bare Cu(111), surface Cu atom (bonded to 9 Cu, and to Pt of the adsorbate; 0.1 Å above the adsorbate-free surface's top heavy atom; one of 3 alike) beside the adsorbed product of the step Pt(MeCp)Me3 → Pt(MeCp)Me2* + Me*, coverage 1.14 per nm²; PBEsol ΔSCF on r²SCAN+rVV10 geometries (remark: its lab check passed, but had no case like this; the product may have lower forms); Cu 2p3/2 binding energy (referenced to the Fermi level, calibrated to one measured line) 932.49 eV; Cu 2p3/2 chemical shift referenced to the substrate's own Cu 2p3/2 line -0.32 eV